Simulation summary

Crystal  Space group  Theory  Result
strontium calcium cadmium phosphide SrCaCdP2  Cmc21  r2SCAN+rVV10  electron effective mass mn* (density of states) 0.57 m₀; NC (300 K) 1.1e+19 cm⁻³; ΔE to next CB 0.65 eV; hole effective mass mp* 0.56 m₀; mh* (DOS) 0.76 m₀; effective density of states in the valence band at room temperature 1.7e+19 cm⁻³
rubidium barium zinc fluoride RbBaZnF6  Imma  r2SCAN  electron effective mass mn* (density of states) 16 m₀; NC (300 K) 1.6e+21 cm⁻³; hole effective mass mp* 5.6 m₀; mh* (DOS) 14 m₀; effective density of states in the valence band at room temperature 1.4e+21 cm⁻³; energy separation to the next valence band of the same spin 0.13 eV
phase II Na2SO4  -  r2SCAN  electron effective mass mn* (density of states) 0.53 m₀; NC (300 K) 9.6e+18 cm⁻³; ΔE to next CB 1.46 eV; hole effective mass mp* 8.0 m₀; mh* (DOS) 11 m₀; effective density of states in the valence band at room temperature 9.6e+20 cm⁻³
C8H9BrN2O4  P-1  r2SCAN+rVV10  electron effective mass mn* (density of states) 11 m₀; NC (300 K) 9.6e+20 cm⁻³; ΔE to next CB 0.03 eV; hole effective mass mp* 28 m₀; mh* (DOS) 15 m₀; effective density of states in the valence band at room temperature 1.4e+21 cm⁻³